At the HSE06 level, Cd4AsSe2I (I-42m) (remark: doubtful) shows a hole mass (harmonic mean over directions) of 0.272 m_e.

At the optB88-vdW level, NaSbS2 (C2/m) (remark: doubtful) shows a hole mass (harmonic mean over directions) of 0.793 m_e.